DFT results

DFT-r2SCAN predicts that orthorhombic Al5Ir6Sc (Immm) has a calculated band gap with SOC of 0.00 eV.

r2SCAN+rVV10 shifted to the HSE06 gap gives monoclinic DyPm2Cs3Se6 (C2/m) (remark: 4f levels left out) a threshold energy for direct absorption of 1 per micrometer of 3.18 eV, a calculated E_onset − Eg of 0.63 eV, a threshold energy for direct absorption of 10 per micrometer of 3.29 eV, a direct absorption coefficient at 589 nm of 0.00 per μm and a photovoltaic efficiency limit of a 0.5 μm film from direct optical transitions of 2.4 %.

DFT-r2SCAN gives Th6Mn23 (Fm-3m) a calculated band gap Eg of 0.00 eV.

r2SCAN+rVV10 predicts that Mg3Al2Se6 (R3) has a distance to the convex hull of 49 meV atom⁻¹, a cohesive energy of the solid of 3.87 eV/atom and a density ρ of 3.48 g/cc.